Calculated properties

hexagonal Na3Sb (P63/mmc), (0001) surface, 4.8 Å film by HSE06@PBE => electron affinity 2.00 eV [experiment: Na3Sb (hexagonal, P63/mmc): electron affinity 2.5 eV (n-type)]
In4AlP3As2(010) slab (Cm), film thickness 4.2 Å by HSE06@PBE => electron affinity 3.43 eV
gallium(III) arsenide (GaAs), (110) slab, film thickness 18.3 Å by PBE+D3(BJ) => electron affinity 4.24 eV [experiment: electron affinity 4.07 eV (single crystal, (110) face, photoelectric threshold minus gap)]
titania (TiO2), (001) slab, about 9 Å thick, with selenium in place of the outermost oxygen by HSE06 => electron affinity 4.63 eV